formula	symmetry	case	theory	result
CrMnTe2	#51	Pmc2₁ symmetry before relaxation	DFT-PBEsol	cell volume per atom 21 Å³ per atom
Zr3CoNi4Si4	#6	-	DFT-PBEsol	average distance from the Zr site to the atoms in its nearest-neighbour shell 2.911 Å